{"formula": "Al2NP", "sg": "R3m", "case": "at 2.5 GPa", "xc": "r2SCAN meta-GGA", "lowest zone-centre optic mode frequency (negative when imaginary) [1/cm]": 161.3}
{"formula": "trigonal K6O2S", "sg": "P-31m, #162", "case": "under an applied pressure of 3 GPa", "xc": "DFT (PBEsol)", "lowest zone-centre optic mode frequency (negative when imaginary) [1/cm]": -52.61}
{"formula": "trigonal Li2GeSTe2", "sg": "P3m1, #156", "xc": "r2SCAN meta-GGA", "density of states N(E) averaged over approximately EF ± 0.2 eV [states/eV per atom]": 0.452}
{"formula": "tetragonal RuSe2", "sg": "P42/mnm, #136", "xc": "DFT (PBEsol)", "enthalpy of formation [eV/atom]": -0.16, "lab value": "RuSe2 (Pa-3): formation enthalpy = -38.6 kcal/mol, or -0.558 eV/atom (298 K)"}
{"formula": "hexagonal TaAu2Al", "sg": "P63/mmc, #194", "xc": "r²SCAN+SOC", "volume per atom [Å³ per atom]": 17.4}
{"formula": "tetragonal SiTe2", "sg": "I-42d, #122", "case": "-1.6% strain applied along the [001] axis", "xc": "PET-OMat-S (machine-learned potential)", "elastic strain energy [meV/atom]": 0.263, "σ (uniaxial, tension positive) [GPa]": -0.143}
{"formula": "SrZn2GeP", "sg": "I4mm", "xc": "r2SCAN meta-GGA", "enthalpy of formation [eV/atom]": -0.50}
{"formula": "orthorhombic In2GaBAs4", "sg": "Pmm2, #25", "xc": "PET-OMAD-S (machine-learned potential)", "remark": "without LO-TO splitting", "ω_max(Γ) [1/cm]": 545}